DFT (PBE) gives rhombohedral PbCO3 (R3m) a lowest zone-centre optic mode frequency (negative when imaginary) of 52.85 1/cm. PET-MAD-S 1.6 (machine-learned potential) gives lonsdaleite-type Sn a lowest zone-centre optic mode frequency (negative when imaginary) of 35.20 1/cm. PET-MAD-S 1.6 (machine-learned potential) predicts that InBSCl4 (F-43m) has a lowest zone-centre optic mode frequency (negative when imaginary) of -91.21 1/cm. DFT (r2SCAN) gives SrCaSn2O6 (P4/mmm) a lowest zone-centre optic mode frequency (negative when imaginary) of -115.2 1/cm. PET-OMAD-S (machine-learned potential) predicts that Ca4BiAs (I4mm) (at 0.5 GPa) has a lowest zone-centre optic mode frequency (negative when imaginary) of 69.57 1/cm. BLYP gives trigonal Ta6CN2 (P312) a lowest zone-centre optic mode frequency (negative when imaginary) of 111.1 1/cm. SevenNet-l3i5+D3(BJ) (machine-learned potential) predicts that tetragonal Ta2NaLiO6 (P4/mmm) has a lowest zone-centre optic mode frequency (negative when imaginary) of -193.4 1/cm. DFT (PBEsol) predicts that trigonal Ca2AsCl (P3m1) (+1.5% equibiaxial strain in (0001)) has a lowest zone-centre optic mode frequency (negative when imaginary) of 87.93 1/cm and a mean high-frequency relative permittivity of 5.125. MACE-MPA-0+D3(BJ) (machine-learned potential) gives a sheet of BiSbSTe2 (+3% biaxial strain in its plane) a lowest zone-centre optic mode frequency (negative when imaginary) of 38.21 1/cm. DFT (LDA) gives trigonal MoSiC2 (P3m1) a lowest zone-centre optic mode frequency (negative when imaginary) of 159.0 1/cm. SevenNet-0 (machine-learned potential) predicts that tetragonal SnMn6GeC2 (P4/mmm) has a lowest zone-centre optic mode frequency (negative when imaginary) of 54.22 1/cm. DFT (PBEsol) predicts that trigonal AlInSb2 (P3m1) has a lowest zone-centre optic mode frequency (negative when imaginary) of 35.71 1/cm. DFT (PBEsol) gives a sheet of ReTe2 a lowest zone-centre optic mode frequency (negative when imaginary) of 125.4 1/cm. DFT (PBEsol) gives Zr2CN (P4/mmm) (+1.5% biaxial strain in the (100) plane) a lowest zone-centre optic mode frequency (negative when imaginary) of 206.6 1/cm. r2SCAN+D3(BJ)-ATM gives 4H-GaSe (+2.4% biaxial strain in (0001), no Poisson relaxation) a lowest zone-centre optic mode frequency (negative when imaginary) of 10.71 1/cm. DFT (r2SCAN) gives calcite-type ScBO3 (R-3c) a lowest zone-centre optic mode frequency (negative when imaginary) of 187.7 1/cm. PET-OMat-S (machine-learned potential) predicts that tetragonal GaInPAs (P-4m2) (-1.2% equibiaxial strain in (110)) has a lowest zone-centre optic mode frequency (negative when imaginary) of 54.23 1/cm. PET-OMat-S (machine-learned potential) gives tetragonal Al2YInN4 (P-42m) a lowest zone-centre optic mode frequency (negative when imaginary) of 130.6 1/cm. DFT (r2SCAN) predicts that Ac2ZnSn (Fm-3m) (+0.5% biaxial strain in the (001) plane) has a lowest zone-centre optic mode frequency (negative when imaginary) of 79.99 1/cm. PBE+D3(BJ) gives GaAs (uniaxial strain ∥ [110]: +1.6%) a lowest zone-centre optic mode frequency (negative when imaginary) of 263.4 1/cm. PET-OMat-S (machine-learned potential) predicts that InNbCS (R3m) has a lowest zone-centre optic mode frequency (negative when imaginary) of 55.33 1/cm. PET-OMat-S (machine-learned potential) predicts that orthorhombic Al2In3P2Sb3 (Imm2) has a lowest zone-centre optic mode frequency (negative when imaginary) of 35.82 1/cm. SevenNet-0 (machine-learned potential) predicts that alpha-Ga (-3.6% equibiaxial strain in (001)) (remark: doubtful: it relaxed to a cell whose proportions differ from the given one's by over 8%) has a lowest zone-centre optic mode frequency (negative when imaginary) of 59.00 1/cm. DFT (PBEsol) predicts that trigonal Sc3Ga5BAl3N12 (P31m) has a lowest zone-centre optic mode frequency (negative when imaginary) of 87.40 1/cm.